Calculated properties

compound; space group; case; functional; remark; result
Cu2MnSnSe2S2; P-421m; SL with (m, n) = (2, 2); PET-OMat-S (machine-learned potential); -; volume 22.3 Å³/atom
Li4ZnFeO4; P-3m1; SL with (m, n) = (1, 1); PBEsol; -; "density 4.117 g/cm³; mean distance to the nearest neighbour 1.951 Å; lattice constant a 3.100 Å; lattice constant c 10.32 Å; mean distance from Fe to its 6 nearest neighbours 2.184 Å; mean distance from Zn to its 6 nearest neighbours 2.172 Å"
Pb2Si2CGe3; Pmm2; -; PBE; -; formation energy 0.38 eV/atom
GeBiSbTe4; -; 2D slab; HSE06; doubtful; electron affinity 4.79 eV